K<sub>2</sub>PdSe<sub>2</sub> in Immm, no. 71 | r2SCAN+rVV10 | total (electronic + ionic) dielectric constant: 9.0
La2GeI2 in R-3m | rev-vdW-DF2 | ρ: 5.42 g/cm³ | energy relative to competing phases: -10 meV per atom